Simulation summary

Within r²SCAN+SOC, tetragonal YCo<sub>2</sub>P<sub>2</sub> [No. 139] (-2.4% (100) biaxial strain) is found to have a near-Fermi-level density of states (DOS, window half-width ≈ 0.2 eV) of 0.306 states/eV per atom, a maximum local spin moment of 0.810 μ_B and a magnitude of the largest atomic orbital magnetic moment of 0.030 μ_B.
Within GGA-PBEsol, hexagonal MgCuAs [No. 194] is found to have a near-Fermi-level density of states (DOS, window half-width ≈ 0.2 eV) of 0.090 states/eV per atom, a shear modulus (VRH average) of 22.61 GPa, a VRH-averaged elastic modulus E of 61.87 GPa, an elastic stiffness coefficient c<sub>11</sub> of 166.4 GPa, an elastic stiffness coefficient c<sub>12</sub> of 105.5 GPa and an elastic stiffness coefficient c<sub>13</sub> of 36.77 GPa.
Within r²SCAN, PtSeTe [P-3m1] (-1.5% uniaxial strain along [1-100]) is found to have a near-Fermi-level density of states (DOS, window half-width ≈ 0.2 eV) of 0.354 states/eV per atom.
Within r²SCAN, tetragonal YZn<sub>2</sub>Ga<sub>2</sub> [No. 139] is found to have a near-Fermi-level density of states (DOS, window half-width ≈ 0.2 eV) of 0.239 states/eV per atom.
trigonal TiTa<sub>3</sub>C<sub>2</sub>P<sub>2</sub> [No. 156] was studied in r²SCAN+SOC, where its near-Fermi-level density of states (DOS, window half-width ≈ 0.2 eV) equals 0.256 states/eV per atom.
Within GGA-PBEsol, hexagonal Ti<sub>3</sub>Cd [No. 194] is found to have a near-Fermi-level density of states (DOS, window half-width ≈ 0.2 eV) of 1.598 states/eV per atom.
trigonal Ti<sub>6</sub>N<sub>2</sub>O [No. 162] was studied in GGA-PBEsol, where its near-Fermi-level density of states (DOS, window half-width ≈ 0.2 eV) equals 0.922 states/eV per atom, its elastic stiffness coefficient c<sub>11</sub> equals 387.4 GPa, its elastic stiffness coefficient c<sub>12</sub> equals 77.94 GPa, its elastic stiffness coefficient c<sub>13</sub> equals 94.03 GPa, its elastic stiffness coefficient c<sub>33</sub> equals 395.0 GPa and its elastic stiffness coefficient c<sub>44</sub> equals 22.01 GPa.
Within r²SCAN+rVV10, orthorhombic TiNi<sub>5</sub> [No. 65] (-2% strain applied along the [001] axis) is found to have a near-Fermi-level density of states (DOS, window half-width ≈ 0.2 eV) of 1.018 states/eV per atom, a strain energy of 2.154 meV per atom and a uniaxial stress (tension positive) of -3.122 GPa.